Simulation summary

crystal, space group, system, theory, remark, result
(010) double perovskite La₂NiRuO₆ surface, -, 8.5 Å film, r2SCAN meta-GGA, -, average nearest-neighbor distance 2.040 Å; geometric slab thickness excluding atomic radii 7.642 Å; min. internuclear distance 1.871 Å
LaScIn, P4/nmm, "Cd substituting for In, 1 in 8", r2SCAN+D3(BJ)-ATM, -, energy of substitution 0.80 eV
Al7 As5 P2, I4̄m2, "neutral aluminum vacancy (V_Al) (site 1 of 4), 70-atom cell", r2SCAN+D4, -, computed max. energy gap near EF 1.067 eV; computed E_LUMO − E_HOMO 0.377 eV
CdHgSe2, I-42d, "Br substituting for Se, 1 in 16", r2SCAN meta-GGA, -, lattice constant a 6.200 Å; lattice constant c 12.40 Å; avg. dopant–NN distance (4 neighbors) 2.991 Å; lattice volume change on a per-atom basis 2.054 %
Sc2MnGe2, P4/mbm, "(100) surface, 13.0 Å film", HSE06 hybrid DFT, not the ground state, WF 3.28 eV
Nb2GaC MAX phase, P63/mmc, "Au substituting for Nb, 1 in 16", r2SCAN meta-GGA, -, energy of substitution 3.29 eV
(101̄0) intermetallic Ba₂IrNiZn₆ surface, R3̄m, 7.6 Å film, HSE06 hybrid DFT, -, computed bandgap energy 0.00 eV
(100) intermetallic Mg₄Ag₃ surface, I4/mmm, 6.6 Å film, HISS, doubtful: it includes the strain energy of another functional's geometry, surface energy per unit area 0.97 J/m²
YNbIr2Sb2, Pmn21, "(110) surface, 8.0 Å film", PET-MAD-S 1.6+D3(BJ) (machine-learned potential), -, surface energy per unit area 1.97 J/m²
(112̄0) Ba1 Ge1 Ir1 O6 surface, P312, 7.7 Å film, HSE06 hybrid DFT, not the ground state; doubtful: it includes the strain energy of another functional's geometry, surface energy per unit area 0.63 J/m²
Ag3 P1 Se4, P4̄3n, "neutral oxygen at an interstitial site (Oᵢ), 32-atom cell, from the pure elements", MS-PBEl, doubtful: it includes the strain energy of another functional's geometry, formation energy 1.24 eV
(110) Ge1 In2 S1 surface, I4̄2d, 8.5 Å film, DFT (PBEsol), -, surface energy per unit area 0.48 J/m²
intermetallic NbRu₅NiAl₅, I4̄m2, "neutral nitrogen at an interstitial site (Nᵢ), 24-atom cell, from the pure elements", r2SCAN meta-GGA, -, formation energy 1.34 eV
intermetallic Fe₇Co, P4/mmm, -, WC, -, density of states within about 0.4 eV of the Fermi energy 0.884 states/eV per atom; spin polarization near EF 22.84 %; maximum spin magnetic moment on a single atom 2.365 Bohr magnetons
ThZr3N4I4, I4mm, -, rev-vdW-DF2, -, hole effective mass (harmonic mean over directions) 0.479 m_0
KFeCl4, P21/c, "(001) surface, 4.9 Å film", r2SCAN+rVV10, -, maximum spin magnetic moment on a single atom 3.894 Bohr magnetons